Calculated properties

1. baddeleyite (zirconium dioxide), Cl replacing O paired with La replacing Zr (ClO–LaZr), charge -1, spin 1/2, on the O site with 3 Zr at a mean 2.09 Å, about C1 symmetry, nucleus: Zr with 7 O at 2.06 to 2.30 Å, 3.09 Å from the atom with the most spin: r2SCAN on HSE06 geometries (remark: not checked against measurements) C_Q(⁹¹Zr) 12.1 MHz